tetragonal potassium sodium lanthanum fluoride (K₂NaLaF₆) (space group I4/m) (+0.75% equibiaxial strain in (001)) was studied in DFT (r2SCAN), where its energy relative to the unstrained cell equals 0.109 meV/atom and its mean in-plane stress, positive in tension equals 0.479 GPa.